At the r²SCAN on HSE06 geometries level, Ga-site vanadium in monoclinic IGZO (P2/m, monoclinic) (Ga and Zn ordered in rows, charge +1, spin 1/2, about Cs symmetry, nucleus: V with 5 O at 1.71 to 2.12 Å, part of the defect and with the most spin) (remark: not checked against measurements) shows a C_Q(⁵¹V) of -7.19 MHz. According to DD-PBE0 on HSE06 geometries, an interstitial vanadium atom in silicon (charge +1, spin 2, about D2d symmetry, nucleus: V with 10 Si at 2.47 to 2.75 Å, part of the defect and with the most spin) (remark: not checked against measurements; the ground state is unsure) has a C_Q(⁵¹V) of -3.61 MHz.